Simulation summary

We ran HSE06 hybrid DFT on Ca on Zr's site next to Cl on O's site in monoclinic ZrO2 [P21/c] (charge -2, spin 1/2, on the O site with 3 Zr at a mean 2.09 Å, about C1 symmetry, nucleus: Zr with 6 O at 2.05 to 2.29 Å and 1 Cl at 2.47 Å, with the most spin) (remark: hardly checked against measurements for such a metal; the orbital term is left out, and may be large; the isotropic part lacks core polarization) and found that its axial ⁹¹Zr hyperfine coupling b (A∥ = a + 2b) is -9.94 MHz.